Task: estimate the HSE06 result for an adatom of Zr on free-standing monolayer ZrNCl (β) (remark: depends on the cell's size; the same atoms are lower as another defect; not checked against measurements).
Answer: binding energy of the free neutral atom to the sheet (positive if bound) 2.64 eV